hexagonal GST by r²SCAN+D4 => net magnetic moment 0.00 μB per atom
Cs2O2Sr in Ibam, No. 72 by r²SCAN => net magnetic moment 0.00 μB per atom
C9Hf14Zr2 in P3m1, No. 156 by PBEsol => net magnetic moment 0.00 μB per atom
Cu3Pt2O5 in P42/m by r²SCAN+U => net magnetic moment 0.00 μB per atom
Zr5RuSb3 in P63/mcm by r²SCAN => net magnetic moment 0.00 μB per atom
Cd4Cl12K4MoTe8W3 in R3, No. 146 by r²SCAN => net magnetic moment 0.00 μB per atom
CaGe in Pnma, No. 62 by r²SCAN => net magnetic moment 0.00 μB per atom
C2Hf4InSn in P-6m2, No. 187 by r²SCAN => net magnetic moment 0.00 μB per atom
B4MgNa in P6/mmm, No. 191 by r²SCAN => net magnetic moment 0.00 μB per atom
CaPd in Cmcm, No. 63 by PBEsol => net magnetic moment 0.00 μB per atom
In7Sb3Te6 in C2, No. 5 by HSE06 => net magnetic moment 0.00 μB per atom
GaAlTeO6 in P42nm by r²SCAN => net magnetic moment 0.00 μB per atom
LiScSb4O8 in P-4b2 by r²SCAN+rVV10 => net magnetic moment 0.00 μB per atom
zinc cobaltite in R3m, No. 160 by r²SCAN (remark: the magnetic order is undecided) => net magnetic moment 0.29 μB per atom
NaCuSb2 in Pna21 by HSE06 => net magnetic moment 0.00 μB per atom
AlB2-type CaGa2 by r²SCAN => net magnetic moment 0.00 μB per atom